crystal	symmetry	method	mean distance from the V site to its 7 nearest neighbours [Å]
ZrVO$_4$	#7	r2SCAN	2.118
VNO	P21/c	PBEsol	1.969